Calculations on the (001) face of tetragonal Pt2NiCu3 (I4_1/amd, no. 141) (22.0 Å film) with optPBE-vdW (remark: doubtful: it includes the strain energy of another functional's geometry) yield a surface formation energy of 1.72 J m⁻².
Calculations on the (001) face of orthorhombic WNiSi (Pnma, no. 62) (3.5 Å film) with DFT-r2SCAN yield a surface formation energy of 2.51 J m⁻².
With MS1, we obtain for the (100) face of tetragonal Sc3Pd2 (P4/mbm, no. 127) (7.3 Å film) (remark: doubtful: it includes the strain energy of another functional's geometry) a surface formation energy of 1.53 J m⁻².
Calculations on the (11-20) surface of CdZn3S4 (R3m) (7.7 Å film) with HISS (remark: doubtful: it includes the strain energy of another functional's geometry) yield a surface formation energy of 0.43 J m⁻².
Calculations on the (10-11) face of trigonal Ca3N2 (P-3m1, no. 164) (14.8 Å film) with DFT-r2SCAN yield a surface formation energy of 0.77 J m⁻².
Calculations on the (110) surface of Y3Cu (P4/mmm) (9.8 Å film) with DFT-HSE06 (remark: doubtful: it includes the strain energy of another functional's geometry) yield a surface formation energy of 0.95 J m⁻².
Calculations on the (101) face of tetragonal La3V2N6 (I4/mmm, no. 139) (3.8 Å film) with PET-MAD-S 1.6 (machine-learned potential) yield a surface formation energy of 1.13 J m⁻².
With SevenNet-0 (machine-learned potential), we obtain for the (010) surface of Sr2PtZn (P21/m) (6.6 Å film) a surface formation energy of 0.46 J m⁻².
Calculations on the (10-10) face of hexagonal Y3ZnGa3Ge2 (P-62m, no. 189) (18.3 Å film) with PET-OMAD-S (machine-learned potential) yield a surface formation energy of 1.01 J m⁻².
Calculations on the (100) face of orthorhombic YWN3 (Ama2, no. 40) (7.5 Å film) with DFT-PBEsol yield a surface formation energy of 1.38 J m⁻².
With DFT-r2SCAN, we obtain for the (010) face of monoclinic LaSeO3F (P2_1/m, no. 11) (3.7 Å film) a surface formation energy of 0.49 J m⁻².
Calculations on the (10-10) surface of HfIrIn (P-62m) (8.8 Å film) with DFT-r2SCAN yield a surface formation energy of 1.85 J m⁻².
With DFT-HSE06, we obtain for the (110) face of monoclinic Sr3Cu4Al2 (C2/m, no. 12) (8.0 Å film) (remark: doubtful: it includes the strain energy of another functional's geometry) a surface formation energy of 0.91 J m⁻².
With HSE12s, we obtain for the (110) face of cubic CoFe (Pm-3m, no. 221) (7.9 Å film) (remark: doubtful: it includes the strain energy of another functional's geometry) a surface formation energy of 2.59 J m⁻².
Calculations on the (110) face of tetragonal TaAu2Cu (P4/mmm, no. 123) (6.2 Å film) with DFT-HSE06 (remark: doubtful: it includes the strain energy of another functional's geometry) yield a surface formation energy of 1.64 J m⁻².
Calculations on the (110) face of tetragonal Mg8La (I4/mmm, no. 139) (20.3 Å film) with SevenNet-0 (machine-learned potential) yield a surface formation energy of 0.56 J m⁻².
Calculations on the (100) surface of MgTe (P42/mnm) (3.9 Å film) with WC (remark: doubtful: it includes the strain energy of another functional's geometry) yield a surface formation energy of 0.26 J m⁻².
Calculations on the (010) face of orthorhombic Ag2GeTe3 (Cmc2_1, no. 36) (7.6 Å film) with r2SCAN+D3(BJ)-ATM yield a surface formation energy of 0.24 J m⁻².
Calculations on the (010) surface of ScInZnSe3 (P21/m) (7.8 Å film) with DFT-HSE06 (remark: doubtful: it includes the strain energy of another functional's geometry) yield a surface formation energy of 0.39 J m⁻².
Calculations on the (100) face of orthorhombic Sc2Pt2Ga (Immm, no. 71) (6.3 Å film) with MACE-MPA-0 (machine-learned potential) yield a surface formation energy of 1.32 J m⁻².
Calculations on the (110) face of tetragonal Ti2WRh (P4/mmm, no. 123) (6.6 Å film) with DFT (LDA) (remark: doubtful: it includes the strain energy of another functional's geometry) yield a surface formation energy of 2.98 J m⁻².
Calculations on the (100) surface of InAlPAs (Pmm2) (10.2 Å film) with DFT-PBEsol yield a surface formation energy of 0.75 J m⁻².
Calculations on the (100) face of monoclinic Ca3HfZr2N6 (C2/m, no. 12) (7.0 Å film) with HSEsol (remark: doubtful: it includes the strain energy of another functional's geometry) yield a surface formation energy of 1.15 J m⁻².
Calculations on the (110) surface of TmNiSb (F-43m) (4.4 Å film) with DFT-r2SCAN (remark: doubtful: the cell isn't fully relaxed) yield a surface formation energy of 1.00 J m⁻².
With DFT-HSE06, we obtain for the (100) surface of Sr2Ag2In (C2/c) (20.5 Å film) (remark: doubtful: it includes the strain energy of another functional's geometry) a surface formation energy of 0.54 J m⁻².
With DFT-PBEsol, we obtain for the (010) face of monoclinic Sr3Cd2P4 (C2/m, no. 12) (8.6 Å film) a surface formation energy of 0.86 J m⁻².
Calculations on the (10-10) face of trigonal Ba2NiF6 (P-3m1, no. 164) (9.9 Å film) with DFT-PBEsol yield a surface formation energy of 0.62 J m⁻².
Calculations on the (010) surface of PtSi2 (Pnnm) (12.0 Å film) with DFT-r2SCAN yield a surface formation energy of 1.45 J m⁻².
With DFT-r2SCAN, we obtain for the (110) face of cubic LaYAgZn (F-43m, no. 216) (7.7 Å film) a surface formation energy of 0.95 J m⁻².
With MACE-MPA-0 (machine-learned potential), we obtain for the (110) face of orthorhombic Ag3SiTe4 (Pmn2_1, no. 31) (11.3 Å film) a surface formation energy of 0.09 J m⁻².
Calculations on the (11-20) surface of CsBiSTe (R3m) (8.7 Å film) with PET-OMat-S (machine-learned potential) yield a surface formation energy of 0.13 J m⁻².
With DFT-r2SCAN, we obtain for the (10-10) face of rhombohedral Sc4AgIn2Ga (R-3m, no. 166) (5.6 Å film) a surface formation energy of 1.26 J m⁻².